formula & measured & theory & energy of formation [eV/atom] \\
\hline
α-quartz silica & formation enthalpy = -911 kJ/mol, or -3.15 eV/atom (α-quartz, 298 K) & r2SCAN & -2.9 \\